Within r²SCAN, FeCu₁₂In₃ (P4/mmm) (+4.5% uniaxial strain along [100], other dimensions held) is found to have a net moment of 0.2 μB/atom.
CoGe₂ (P4₂/mnm) was studied in PET-OMat-S (machine-learned potential), where its energy of formation equals -0.1 eV/atom.